Relaxed structures from a DFT study of one Cs atom on free-standing monolayer h-BN with a Stone-Wales defect

They can include metastable forms and reference structures, such as a clean host or a free molecule. Learned potentials proposed many of the starting structures, and made any amorphous part.

A slab (B36CsN36, net moment 1 μB), relaxed in r2SCAN+rVV10:
73
Lattice="14.9964 0 0 -7.4982 12.9873 0 0 0 14" pbc="T T F"
N 6.798 10.27 5.454
B 5.563 11.023 5.571
B 7.966 11.144 5.618
B 6.849 8.89 5.708
N 4.305 10.366 5.712
N 5.705 12.445 5.777
B 7.196 12.572 5.832
N 5.596 8.205 5.889
N 8.135 8.24 5.919
B 4.341 8.943 5.894
B 3.11 11.15 5.935
B 12.019 0.271 6.043
B 9.349 9.036 6.019
N -5.717 10.501 5.988
N 3.193 12.593 6.042
B 8.168 6.813 6.124
N 1.847 10.464 6.113
B 9.437 0.334 6.217
N 6.916 6.102 6.242
B 5.647 6.813 6.199
N -4.391 8.314 6.225
N 3.104 8.284 6.19
B 1.856 9.029 6.238
B 0.601 11.199 6.237
N 12.054 1.722 6.322
N 9.477 1.774 6.327
B 10.767 2.464 6.349
B 9.462 4.652 6.347
N 9.428 6.099 6.253
B 10.655 6.854 6.298
B -3.17 9.076 6.321
N -3.218 10.538 6.336
N -0.672 10.506 6.329
B -4.511 11.272 6.278
N 0.64 12.638 6.274
B 6.875 0.373 6.416
B 8.211 2.501 6.415
N 8.203 3.944 6.402
N 10.729 3.92 6.401
B 6.944 4.674 6.429
N -1.908 8.348 6.431
N 0.606 8.34 6.437
B -0.655 9.064 6.398
B -1.94 11.233 6.373
N 6.933 1.81 6.501
B 11.966 4.662 6.502
N -3.086 6.128 6.457
N 4.41 6.154 6.494
B -1.87 6.899 6.527
B 3.15 6.883 6.485
N -4.534 12.738 6.543
N -1.924 12.675 6.456
B 4.304 0.416 6.612
N 0.315 0.602 6.585
B 13.309 2.45 6.575
N 5.693 3.987 6.64
B 0.635 6.915 6.648
B 5.691 2.542 6.658
N -1.766 3.937 6.671
B 4.452 4.743 6.732
N -0.615 6.196 6.709
B 1.776 0.664 6.76
N -0.333 1.892 6.804
N 4.425 1.854 6.804
B -0.579 4.757 6.849
N 1.91 6.222 6.763
B 3.246 2.652 7.043
N 3.218 4.087 7.027
B 1.953 4.815 7.011
B 0.77 2.732 7.109
N 0.693 4.139 7.135
N 2.004 2.005 7.186
Cs 7.143 11.147 8.546

A slab (B36CsN36, net moment 1 μB), relaxed in r2SCAN+rVV10:
73
Lattice="14.9964 0 0 -7.4982 12.9873 0 0 0 14" pbc="T T F"
Cs 1.147 1.567 5.314
N 6.782 10.225 6.952
B 5.548 10.978 7.092
B 6.832 8.842 7.193
N 4.288 10.323 7.206
B 7.937 11.07 7.195
N 5.676 12.403 7.282
N 5.577 8.156 7.351
N 8.117 8.188 7.383
B 4.326 8.899 7.379
B 3.094 11.104 7.436
B 7.151 12.506 7.413
B 9.326 8.982 7.505
N -5.736 10.447 7.482
N 3.17 12.547 7.54
B 11.995 0.221 7.553
B 8.148 6.765 7.594
N 1.827 10.419 7.601
B 9.416 0.287 7.716
N 6.896 6.052 7.704
N 9.408 6.05 7.726
B 5.628 6.768 7.665
N 3.086 8.238 7.664
N -4.411 8.264 7.704
B 1.839 8.983 7.722
B 0.582 11.151 7.731
N 9.455 1.728 7.819
N 12.032 1.677 7.818
B 10.744 2.418 7.845
B 9.441 4.606 7.828
B 10.633 6.806 7.78
B -3.193 9.027 7.812
N -3.241 10.49 7.83
N -0.694 10.459 7.818
B -4.539 11.216 7.786
N 0.617 12.591 7.768
B 6.854 0.325 7.911
B 8.191 2.455 7.903
N 8.182 3.897 7.879
N 10.708 3.874 7.886
B 6.924 4.628 7.902
N -3.105 6.08 7.939
N -1.928 8.301 7.917
N 0.586 8.294 7.917
B -0.676 9.017 7.886
B -1.963 11.183 7.87
N -1.948 12.628 7.948
N 6.911 1.763 7.987
B 11.943 4.617 7.99
N 4.39 6.106 7.957
B 3.133 6.84 7.958
B -1.891 6.853 8.013
N -4.561 12.691 8.043
B 4.283 0.367 8.112
N 0.295 0.557 8.1
B 13.281 2.406 8.068
B 5.672 2.497 8.144
N 5.671 3.939 8.111
B 0.616 6.871 8.129
N -1.785 3.892 8.157
B 4.434 4.7 8.207
N -0.635 6.151 8.191
N 1.891 6.176 8.238
B 1.751 0.598 8.319
N 4.403 1.808 8.291
N -0.343 1.852 8.276
B -0.601 4.715 8.341
B 3.229 2.608 8.541
N 3.198 4.042 8.507
B 1.936 4.775 8.499
B 0.751 2.692 8.614
N 0.675 4.097 8.622
N 1.984 1.96 8.686

A slab (B36CsN36, net moment 1 μB), relaxed in r2SCAN+rVV10:
73
Lattice="14.9964 0 0 -7.4982 12.9873 0 0 0 14" pbc="T T F"
Cs 6.863 11.941 5.288
B 1.877 0.375 8.692
B 4.374 0.373 8.685
B 6.872 0.373 8.681
B 9.37 0.373 8.686
B 11.866 0.375 8.692
B 14.37 0.376 8.712
N -0.626 1.815 8.704
N 1.873 1.815 8.693
N 4.373 1.815 8.682
N 6.872 1.815 8.679
N 9.371 1.815 8.683
N 11.87 1.815 8.693
B 0.625 2.539 8.694
B 3.124 2.538 8.685
B 5.623 2.537 8.678
B 8.121 2.537 8.678
B 10.619 2.538 8.685
B 13.119 2.539 8.695
N -1.876 3.98 8.688
N 0.624 3.98 8.688
N 3.123 3.98 8.683
N 5.622 3.98 8.678
N 8.122 3.98 8.678
N 10.621 3.98 8.683
B -0.626 4.702 8.685
B 1.874 4.702 8.683
B 4.373 4.701 8.679
B 6.872 4.701 8.677
B 9.371 4.701 8.68
B 11.87 4.702 8.683
N -3.126 6.144 8.682
N -0.626 6.144 8.683
N 1.873 6.144 8.682
N 4.373 6.144 8.682
N 6.872 6.144 8.681
N 9.371 6.144 8.682
B -1.876 6.866 8.682
B 0.623 6.866 8.682
B 3.123 6.865 8.683
B 5.622 6.864 8.684
B 8.122 6.864 8.684
B 10.621 6.865 8.683
N -4.376 8.309 8.688
N -1.876 8.309 8.683
N 0.624 8.309 8.683
N 3.123 8.309 8.689
N 5.622 8.309 8.692
N 8.122 8.309 8.692
B -3.125 9.03 8.686
B -0.626 9.03 8.683
B 1.873 9.03 8.686
B 4.372 9.028 8.694
B 6.872 9.025 8.691
B 9.372 9.028 8.694
N -5.625 10.473 8.703
N -3.126 10.474 8.689
N -0.626 10.474 8.684
N 1.873 10.474 8.69
N 4.372 10.473 8.704
N 6.872 10.474 8.692
B -4.373 11.195 8.695
B -1.876 11.195 8.684
B 0.623 11.195 8.685
B 3.12 11.195 8.695
B 5.619 11.193 8.711
B 8.125 11.193 8.71
N -6.876 12.638 8.692
N -4.375 12.638 8.693
N -1.876 12.638 8.684
N 0.623 12.638 8.684
N 3.123 12.638 8.694
N 5.623 12.638 8.692

A slab (B36CsN36, net moment 1 μB), relaxed in r2SCAN+rVV10:
73
Lattice="14.9964 0 0 -7.4982 12.9873 0 0 0 14" pbc="T T F"
B 1.885 0.356 5.303
B 4.382 0.356 5.313
B 6.881 0.356 5.313
B 9.378 0.356 5.304
B 11.877 0.353 5.289
B 14.383 0.353 5.288
N -0.617 1.798 5.308
N 1.883 1.799 5.306
N 4.382 1.798 5.314
N 6.881 1.798 5.314
N 9.381 1.799 5.307
N 11.881 1.798 5.309
B 0.637 2.522 5.308
B 3.134 2.521 5.313
B 5.632 2.52 5.317
B 8.13 2.521 5.314
B 10.626 2.522 5.309
B 13.13 2.524 5.29
N -1.866 3.963 5.297
N 0.633 3.963 5.307
N 3.133 3.963 5.317
N 5.632 3.963 5.32
N 8.131 3.963 5.316
N 10.63 3.963 5.307
B -0.615 4.686 5.305
B 1.884 4.685 5.315
B 4.383 4.685 5.32
B 6.881 4.685 5.32
B 9.379 4.685 5.314
B 11.879 4.686 5.305
N -3.116 6.127 5.309
N -0.617 6.127 5.31
N 1.883 6.127 5.316
N 4.382 6.127 5.32
N 6.881 6.127 5.319
N 9.381 6.127 5.314
B -1.867 6.849 5.312
B 0.634 6.849 5.315
B 3.133 6.849 5.319
B 5.632 6.848 5.32
B 8.131 6.849 5.317
B 10.63 6.849 5.314
N -4.366 8.292 5.314
N -1.867 8.292 5.314
N 0.633 8.292 5.315
N 3.132 8.292 5.316
N 5.632 8.292 5.316
N 8.131 8.292 5.314
B -3.116 9.013 5.314
B -0.617 9.013 5.315
B 1.883 9.013 5.315
B 4.382 9.012 5.314
B 6.882 9.012 5.313
B 9.381 9.013 5.313
N -5.616 10.456 5.307
N -3.116 10.457 5.313
N -0.617 10.457 5.314
N 1.883 10.456 5.309
N 4.382 10.456 5.306
N 6.881 10.456 5.305
B -4.366 11.178 5.31
B -1.867 11.178 5.314
B 0.633 11.178 5.312
B 3.132 11.176 5.304
B 5.632 11.173 5.307
B 8.132 11.176 5.303
N -6.865 12.621 5.294
N -4.366 12.621 5.308
N -1.867 12.621 5.314
N 0.633 12.621 5.309
N 3.132 12.621 5.296
N 5.632 12.622 5.308
Cs 13.144 1.07 8.712

A slab (B36CsN36, net moment 1 μB), relaxed in r2SCAN+rVV10:
73
Lattice="14.9964 0 0 -7.4982 12.9873 0 0 0 14" pbc="T T F"
Cs 13.15 1.066 5.29
B 1.882 0.358 8.693
B 4.379 0.358 8.681
B 6.878 0.358 8.681
B 9.375 0.358 8.692
B 11.873 0.355 8.709
B 14.38 0.355 8.71
N -0.621 1.8 8.691
N 1.879 1.8 8.691
N 4.379 1.8 8.681
N 6.878 1.8 8.68
N 9.377 1.8 8.69
N 11.878 1.8 8.69
B 0.634 2.524 8.69
B 3.131 2.523 8.682
B 5.628 2.522 8.677
B 8.126 2.523 8.682
B 10.623 2.524 8.689
B 13.126 2.526 8.709
N -1.87 3.965 8.702
N 0.63 3.965 8.691
N 3.129 3.965 8.679
N 5.628 3.965 8.675
N 8.128 3.965 8.679
N 10.627 3.965 8.691
B -0.619 4.688 8.692
B 1.881 4.687 8.682
B 4.379 4.687 8.675
B 6.878 4.687 8.675
B 9.376 4.687 8.682
B 11.875 4.688 8.692
N -3.12 6.129 8.686
N -0.62 6.129 8.686
N 1.879 6.129 8.68
N 4.379 6.129 8.674
N 6.878 6.129 8.675
N 9.377 6.129 8.681
B -1.87 6.851 8.683
B 0.63 6.851 8.68
B 3.129 6.851 8.676
B 5.628 6.85 8.674
B 8.127 6.851 8.677
B 10.627 6.851 8.681
N -4.369 8.294 8.68
N -1.87 8.294 8.68
N 0.63 8.294 8.679
N 3.129 8.294 8.679
N 5.628 8.294 8.678
N 8.128 8.294 8.68
B -3.12 9.015 8.679
B -0.62 9.015 8.679
B 1.879 9.015 8.68
B 4.379 9.014 8.681
B 6.878 9.014 8.682
B 9.377 9.015 8.681
N -5.619 10.458 8.687
N -3.12 10.459 8.68
N -0.62 10.458 8.68
N 1.879 10.458 8.685
N 4.379 10.458 8.69
N 6.878 10.458 8.69
B -4.369 11.18 8.684
B -1.87 11.18 8.679
B 0.629 11.18 8.683
B 3.128 11.178 8.691
B 5.628 11.175 8.689
B 8.129 11.178 8.693
N -6.869 12.623 8.702
N -4.369 12.623 8.687
N -1.87 12.623 8.68
N 0.63 12.623 8.686
N 3.129 12.623 8.701
N 5.628 12.624 8.69
